Formula & Symmetry & Method & Volume per atom [Å^3/atom] \\
\hline
tetragonal AuNi$_2$W & P4/mmm & MACE-MPA-0 (machine-learned potential) & 14 \\
orthorhombic AlGa$_3$N$_2$P$_2$ & Cmm2 & HISS & 15 \\